Compound, Symmetry, Theory, "Migration barrier for Ca by vacancies along the easiest path, by HSE06 [eV]"
SrCa₃Mn₈O₁₆, Pmn2₁, "a search for hops corrected in HSE06 (with a learned potential, which alone relaxed some or all structures)", 0.97